* orthorhombic ZrAuGaSn (Pmmm, orthorhombic): DFT-r2SCAN 4d-projected electron count per Zr site in the occupied bands 3.3, occupied Zr 4d band center relative to the Fermi level -2.45 eV, 5d-projected electron count per Au site in the occupied bands 9.6, occupied Au 5d band center relative to the Fermi level -5.16 eV, 4s-projected electron count per Ga site in the occupied bands 1.3, occupied Ga 4s band center relative to the Fermi level -6.44 eV
* rhombohedral LiCa3SbO6 (R-3c, rhombohedral): DFT-r2SCAN 5s-projected electron count per Sb site in the occupied bands 0.6, occupied Sb 5s band center relative to the valence band maximum -7.04 eV, 5p-projected electron count per Sb site in the occupied bands 1.1, occupied Sb 5p band center relative to the valence band maximum -3.92 eV, 2p-projected electron count per O site in the occupied bands 5.3, occupied O 2p band center relative to the valence band maximum -1.63 eV
* triclinic C14H8Mn2MoN12 (P-1, triclinic): r²SCAN+rVV10 2p-projected electron count per N site in the occupied bands 3.7, occupied N 2p band center relative to the valence band maximum -4.86 eV, 1s-projected electron count per H site in the occupied bands 0.6, occupied H 1s band center relative to the valence band maximum -7.86 eV
* tetragonal Mn3Rh4Ga (I4/mmm, tetragonal): DFT-r2SCAN 3d-projected electron count per Mn site in the occupied bands 5.5, occupied Mn 3d band center relative to the Fermi level -2.83 eV, 4d-projected electron count per Rh site in the occupied bands 8.5, occupied Rh 4d band center relative to the Fermi level -2.65 eV, 4s-projected electron count per Ga site in the occupied bands 1.2, occupied Ga 4s band center relative to the Fermi level -7.29 eV
* hexagonal La2Os2Cl (P63/mmc, hexagonal): r²SCAN+rVV10 3p-projected electron count per Cl site in the occupied bands 5.4, occupied Cl 3p band center relative to the Fermi level -6.51 eV
* monoclinic Na3Bi(BO3)(PO4) (P21/m, monoclinic): DFT-r2SCAN 3p-projected electron count per P site in the occupied bands 1.1, occupied P 3p band center relative to the valence band maximum -5.29 eV, 2p-projected electron count per O site in the occupied bands 5.1, occupied O 2p band center relative to the valence band maximum -2.74 eV
* orthorhombic CaSn3S4 (Cmmm, orthorhombic): DFT-r2SCAN 5s-projected electron count per Sn site in the occupied bands 1.9, occupied Sn 5s band center relative to the Fermi level -6.43 eV, 5p-projected electron count per Sn site in the occupied bands 1.6, 3p-projected electron count per S site in the occupied bands 4.8, occupied S 3p band center relative to the Fermi level -3.91 eV
* monoclinic BaZn(SeO3)2 (P21/c, monoclinic): DFT-r2SCAN 5p-projected electron count per Ba site in the occupied bands 6.0, occupied Ba 5p band center relative to the valence band maximum -10.17 eV, 3d-projected electron count per Zn site in the occupied bands 9.9, occupied Zn 3d band center relative to the valence band maximum -4.32 eV, 4p-projected electron count per Se site in the occupied bands 2.2, occupied Se 4p band center relative to the valence band maximum -4.65 eV
* trigonal V4Al2CN (P-3m1, trigonal): DFT-r2SCAN 2p-projected electron count per N site in the occupied bands 4.1, occupied N 2p band center relative to the Fermi level -6.61 eV
* monoclinic Li4BiInO6 (C2, monoclinic): DFT-r2SCAN 5p-projected electron count per In site in the occupied bands 0.7, occupied In 5p band center relative to the valence band maximum -2.70 eV, 2p-projected electron count per O site in the occupied bands 5.1, occupied O 2p band center relative to the valence band maximum -1.58 eV
* C6H8MnN8O4 (Pnnm): r²SCAN+rVV10 2p-projected electron count per N site in the occupied bands 3.2, occupied N 2p band center relative to the valence band maximum -5.85 eV, 1s-projected electron count per H site in the occupied bands 0.5, occupied H 1s band center relative to the valence band maximum -8.50 eV
* tetragonal Mg5Zn2Sn (I4/mcm, tetragonal): DFT-r2SCAN 3d-projected electron count per Zn site in the occupied bands 10, occupied Zn 3d band center relative to the Fermi level -7.68 eV, 5s-projected electron count per Sn site in the occupied bands 1.8, occupied Sn 5s band center relative to the Fermi level -7.71 eV, 5p-projected electron count per Sn site in the occupied bands 4.3, occupied Sn 5p band center relative to the Fermi level -2.75 eV
* triclinic C22H32N2NiO10 (P1, triclinic): r²SCAN+rVV10 2p-projected electron count per N site in the occupied bands 3.3, occupied N 2p band center relative to the valence band maximum -5.17 eV, 1s-projected electron count per H site in the occupied bands 0.6, occupied H 1s band center relative to the valence band maximum -6.09 eV, 3d-projected electron count per Ni site in the occupied bands 8.3, occupied Ni 3d band center relative to the valence band maximum -1.62 eV
* La2CuScS5 (Pnma): DFT-r2SCAN 3p-projected electron count per S site in the occupied bands 4.8, occupied S 3p band center relative to the valence band maximum -2.91 eV
* orthorhombic Sc2Ni2In (Cmmm, orthorhombic): DFT-r2SCAN 5p-projected electron count per In site in the occupied bands 2.5, occupied In 5p band center relative to the Fermi level -2.46 eV
* tetragonal BaPdGaGe2 (I-4m2, tetragonal): DFT-r2SCAN 4p-projected electron count per Ga site in the occupied bands 2.2, occupied Ga 4p band center relative to the Fermi level -4.26 eV, 4s-projected electron count per Ge site in the occupied bands 1.4, occupied Ge 4s band center relative to the Fermi level -8.60 eV, 4p-projected electron count per Ge site in the occupied bands 3.0, occupied Ge 4p band center relative to the Fermi level -3.01 eV